First-principles data

1. gas-phase protolysis Pt(CH3)(cod)F + HF → Pt(cod)F2 + CH4, cod: 1,5-cyclooctadiene: r²SCAN-D4//ωB97X-D3(BJ) (remark: the same calculation in ωB97M-V missed its lab check on activation energies) 298 K activation enthalpy for the singlet channel measured from the separated-reactant asymptote 96.8 kJ/mol
2. otherwise clean germanium (001)-(2×1) surface, reaction H* + Br* → HBr(g) (recombinative desorption) at the two atoms of one dimer (Ge-H and Sn-Br), surface supercell of 2.56 nm²: RPBE//r²SCAN+rVV10 (remark: r2SCAN+rVV10 missed its lab check on barriers; a lower path may exist; other bonds change too; the saddle covers only part of the step; the saddle may be that of another motion) forward reaction barrier, E_a,fwd 1.61 eV, reverse activation barrier with an intermediate as starting state 1.57 eV, overall energy barrier including desorption (largest rise from any state to a later one) 1.62 eV
3. 4-layer stack of H-MoTe2 in AbA BcB CaC AcA stacking, atomic planes listed from the bottom, A/B/C for anions and a/b/c for cations: rev-vdW-DF2 (remark: not checked against measurements; sensitive to the choice of valence shells) binding energy per interface between layers 23.22 meV/Å^2
4. amorphous In-Ga-Zn oxide (In:Ga:Zn = 1:4:1), In atom (neighbours O at 2.10, 2.15, 2.21 and 2.58 Å; nearest metal Ga at 2.98 Å; 3.49 Å from the defect) with the most spin in its sphere at an O vacancy holding one H (charge 0; as H on metal; the missing O was bonded to 3 Ga and 1 Zn; nearest metals Ga at 1.7 Å, Ga at 1.9 Å, Ga at 2.5 Å, Zn at 2.7 Å and Ga at 3.6 Å): LAK on r²SCAN geometries (remark: not checked against measurements; a learned potential made the glass; it may ionize in a larger cell; the isotropic part lacks core polarization; this form is never the stable one in HSE06) a_iso(¹¹⁵In) 6588 MHz, ¹¹⁵In A-tensor principal value (smallest by absolute value) 6509 MHz, intermediate-magnitude principal value of the ¹¹⁵In hyperfine tensor 6517 MHz, ¹¹⁵In hyperfine coupling tensor principal component (largest in magnitude) 6738 MHz
5. zinc-blende GaAs [F-43m], W on Ga's site, neutral, 1 unpaired electron, 1e20 defects/cm³: HSE06 (partly with r²SCAN force constants) + T-matrix and Boltzmann transport (remark: the same calculation in r2SCAN missed its lab check; leaves out scattering by the defect's spin or reorientation; from a small supercell, whose images affect the defect strongly; the force constants are rough) κ_lat(200 K) 38.8 W/m·K, κ_lat(400 K) 22.2 W/m·K, κ_lat(600 K) 15.5 W/m·K
6. substitutional defect Pt_S in an unsupported 1T-SnS2 sheet one monolayer thick: dielectric-dependent range-separated hybrid r²SCAN (remark: a charge is only barely stable; such values missed their lab check) E(1−/0) - E_VBM 3.49 eV, E_CBM - E(1−/0) 0.10 eV, (0/-1) charge transition level relative to the vacuum level -4.54 eV
7. AlN(10-10), with one NH2 on each top Al and one H on each top N, reaction N-AlMe2* + NH2 → N-AlMe(CH2)* + NH3 (hydrogen abstraction by a radical; following N-H* + AlMe3 → N-AlMe2* + CH4; the grafted Al is bonded to one N and one NH2 of the surface), 0.93 nm² cell: transition-state theory on r²SCAN+rVV10 (remark: not checked against measurements) log_10 k(400 °C) for barrier crossing by the adsorbed reactant (k in s⁻¹) 11.0
8. clean W(110), Cl atom (bonded to Si, and to W of the surface; one of 3 alike) of intact adsorbed SiCl4, adsorbed at a surface density of 0.88 × 10¹⁴ per cm²: RPBE ΔSCF on r²SCAN+rVV10 geometries (remark: its lab check passed, but had no case like this; at best metastable, as a reacted form is lower) Cl 2p3/2 core-level binding energy relative to E_F (calibrated against one experimental peak) 200.63 eV
9. ordered Hf0.5Zr0.5O2 [Pc], Al_Zr–V_O, polar orthorhombic phase, Hf and Zr in alternate (001) planes, charge 0, spin 1/2, on the O site with 2 Hf and 2 Zr at a mean 2.19 Å, about C1 symmetry, nucleus: O with 2 Hf at 2.11 to 2.19 Å and 2 Zr at 2.19 to 2.36 Å, 4.11 Å from the atom with the most spin: r²SCAN on HSE06 geometries (remark: in a test radical the isotropic part was over 25% off the all-electron value) Fermi contact hyperfine coupling a_iso of ¹⁷O -10.2 MHz, A_dip(¹⁷O) (A∥ = A_iso + 2A_dip) -3.18 MHz
10. O-vacancy defect near the HfO2(100) (orthorhombic)/Al2O3 (amorphous) interface, 1.9 Å from interface 2 in a-Al2O3, coordinated by 3 Al: r2SCAN (remark: one site in one model; a metastable level in HSE06; not converged with the cell's size; a lower structure may be missing; the same calculation in HSE06 missed its lab check) (+2/+1) charge transition level above the VBM of orthorhombic HfO2 3.53 eV
11. the aqueous oxidation of the Ge-H bond of GeH2(GeH3)-H (a cluster model of germanium) by ClO⁻, 3 further explicit waters, etchant at 1 mol/L, one-step oxidation: PBE0-D3(BJ)/SMD//B3LYP-D4 (remark: this method missed its lab check) ΔG_RC relative to isolated reactants (T = 25 °C) 31.0 kJ/mol, Gibbs energy of the transition state relative to the separated reactants (Ge-O forms, H-O forms, Ge-H breaks and O-Cl breaks, 25 °C) 105.7 kJ/mol, G_rel of the product complex (25 °C, reference: infinitely separated reactants) -311.8 kJ/mol
12. cleavage of Si-O in Si(CH2NH2)(OH)2-OSiH3 by F⁻ in water, Si(CH2NH2)(OH)2-OSiH3 being a cluster model of either a low-k film or a silane monolayer, plus 3 explicit H2O, etchant conc. 1 M, proceeding associatively: ωB97M-V/SMD//B3LYP-D4 (remark: this method missed its lab check) relative electronic energy of the pre-reactive complex (separated reactants set to zero) -75.3 kJ/mol, ΔE‡_el (separated reactants → TS1, Si-F bond formation) -41.9 kJ/mol, electronic energy of INT (adduct) relative to infinitely separated reactants -60.2 kJ/mol, electronic energy of TS2 (Si-O bond cleavage) relative to the separated reactants -20.6 kJ/mol, ΔE_el(separated reactants → product complex) -59.3 kJ/mol